Simulation summary

Ca2SnZn (Fm-3m, #225) | r2SCAN meta-GGA | volume 27 Å³ per atom
Pd3Cu2AgIn2 (R3m), on the lattice of Pd3Au2AgIn2 | HSE06 hybrid DFT | density of states within about 0.2 eV of the Fermi level 0.320 states/eV per atom
Au6Fe2Li (C2/m, #12), on the lattice of Fe2Au6Cu | r2SCAN meta-GGA | net magnetic moment 0.8 μB per atom
Ag2CoSc3 (Cmmm, #65), +1.2% biaxial strain in the (001) plane | DFT-LDA | density of states within about 0.4 eV of the Fermi level 0.771 states/eV per atom | energy relative to the unstrained cell 1.920 meV/atom | mean in-plane stress, positive in tension 1.620 GPa